RbAg3Al2 (Cmcm), interstitial S by r2SCAN (remark: in a cell of 24 atoms) → S binding energy (one added atom) 1.13 eV, excess volume of the cell with one added S atom over the pristine cell 26.3 Å3